DFT-r2SCAN predicts that the (1 0 0) face of tetragonal Ba5O4 (space group I4/m, #87) has a vacuum work function of 2.28 eV.
DFT-r2SCAN predicts that the (3 3 1) face of cubic LiRhAl2 (space group Fm-3m, #225) has a vacuum work function of 3.96 eV.
DFT-r2SCAN gives the (0 0 1) face of triclinic Co5Ni2Pt5 (space group P-1, #2) a vacuum work function of 5.02 eV.
DFT-r2SCAN gives the (1 1 1) face of cubic NbMn (space group Pm-3m, #221) (spin-unpolarized) a vacuum work function of 3.74 eV.